Calculated properties

optB88-vdW//rev-vdW-DF2 run on dissociation of H from adsorbed BH2OC(CH3)(CHC(CH3)(O)), leaving BHOC(CH3)(CHC(CH3)(O))* with H* also adsorbed, at Ru(10-15) (remark: the same calculation in rev-vdW-DF2 missed its lab check; a lower, chelated state may have been missed) finished: transition-state energy relative to the adsorbed reactant = 0.09 eV
DFT-r2SCAN run on Al3Zr (I4/mmm, No. 139), freestanding 5.38-nm-thick (001)-oriented thin film, D0₂₃ structure, 37 atomic layers, Al-terminated on both faces with the cut 2.14 Å above the next Al/Zr layer, 300 K, current along [110] (remark: not checked against measurements) finished: G_ball/W = 29.8 G₀/nm, Sharvin conductance per unit area = 0.429 ×10¹⁵ S/m², ballistic conductance per area normalized to the bulk value = 0.999, conductivity relative to bulk at the same constant relaxation time = 0.935
r2SCAN+rVV10 run on isolated Ga atom on substrate-free 1H-MoTe2 single layer with a through-thickness Te divacancy, one Te atom missing from each face at the same lateral site (remark: this method missed its lab check; at its deepest site the atom has taken the place of one Mo, which it pushed off) finished: depth of the deepest binding site below the free-atom energy (positive if bound) = 3.06 eV, adsorption energy at the most stable site relative to bulk Ga, negative if more stable than the bulk = -0.03 eV, ΔE at the most stable site, relative to an adatom on the defect-free sheet = -1.67 eV
r2SCAN+rVV10//rev-vdW-DF2 run on SiH4* → SiH3* + H* on Ni-precovered, Si-terminated NiSi2(111) (15.6 Ni/nm²), in-plane cell area 1.15 nm² (remark: the same calculation in rev-vdW-DF2 missed its lab check on clean surfaces' barriers; it binds differently on the clean surface) finished: ΔETS relative to the clean surface (gas-phase reference for both) = -2.38 eV
r2SCAN molecular dynamics run on pristine Al(100) after an uptake of 18.9 F atoms nm⁻², recoil ejection of F from the surface, F bonded to 1 surface Al atom and 0.01 Å lower than the highest atom, initial velocity along the outward normal, 1.27 nm² supercell, T = 0 K (remark: this method missed its lab check on differences between elements' cohesive energies) finished: recoil energy at the ejection threshold = 8.92 eV, ratio of threshold recoil energy to frozen-atom removal energy = 1.24
r2SCAN+rVV10 run on β-Si3N4(0001) (NH2: 6.0 nm⁻², NH: 6.0 nm⁻²), band of the Si-N stretch of NH2 bonded to Si (3 modes per cell) at the reacting site before the step N-H* + Si(nPr)(OMe)3 → N-Si(nPr)(OMe)2* + MeOH, in-plane cell area of 1.5 nm² (remark: not checked against measurements) finished: per-cell infrared absorption intensity for light polarized normal to the surface = 71 km/mol
RPBE//r2SCAN+rVV10 run on initially bare α-quartz SiO2(0001), closed by siloxane bridges, after replacing 3.5 O per nm² by S, surface area of 1.44 nm² per cell finished: vacuum potential energy step change from the unmodified surface, relative to the deep-slab potential = -0.01 eV
r2SCAN+rVV10 on rescaled r2SCAN geometries run on Ti2CN (I41/amd, No. 141), bound O–vacancy pair, with the vacancy on the N site,, O coordinated by 6 Ti (remark: not checked against measurements; the lowest interstitial has a host atom off its site, which may take a high barrier to reach; in the undisturbed crystal it would dissolve less, bind to vacancies much more strongly and perhaps move faster) finished: vacancy trapping energy of interstitial oxygen neglecting zero-point energy (positive when trapping is favorable) = 5.79 eV, O–vacancy binding energy (relative to interstitial O, positive for attraction, with r2SCAN ZPE correction) = 5.80 eV
r2SCAN+rVV10 run on SiMe4 adsorbed on amorphous HfO2 with 6.7 F per nm², coverage 0.84 per nm², intact (remark: one small patch, and a learned potential made the glass; the surface is metastable, as it has a lower form) finished: total Bader charge summed over the adsorbate atoms, net of nuclear charge = 0.04 e, change in vacuum level on adsorption = -0.44 eV
DD-RSH-CAM run on zircon-type ZrSiO4, Cr incorporated on the Zr sublattice (Cr_Zr) (remark: this charge state isn't settled) finished: nearest-neighbour Cr–O distance, charge state -2 = 2.16 Å, distance of the Cr atom from the lattice site, charge -2 = 0.01 Å, nearest-neighbour Cr–O distance, charge state -4 = 2.14 Å, distance of the Cr atom from the lattice site, charge -4 = 0.04 Å
DFT-r2SCAN run on Si (Fd-3m), V on Si's site at the perfect 60° dislocation, Burgers vector 1/2⟨110⟩, line along ⟨110⟩, glide plane (111), core structure: glide set, with a 5/7 ring and its core atoms paired along the line, one defect per 15.4 Å of line (remark: this method missed its lab check) finished: defect–dislocation binding energy at EF = EV + 0.21 eV, positive for attraction = 1.41 eV, defect–dislocation binding energy at EF = EV + 0.34 eV, positive for attraction = 1.28 eV
DFT-HSE06 run on hydrogen interstitial close to the amorphous Y2O3/amorphous SiO2 interface, distance to interface 1 = 1.3 Å, in a-SiO2, CN(O) = 1 at q = +1, CN(Si) = 1 at q = -1 (remark: one site in one model) finished: total spin moment in charge state 0 = 1 μB, IAO-based partial atomic charge on H at total charge 0 = 0.01 e, Hirshfeld spin moment of the H atom carrying the most spin, charge state 0 = 0.67 μB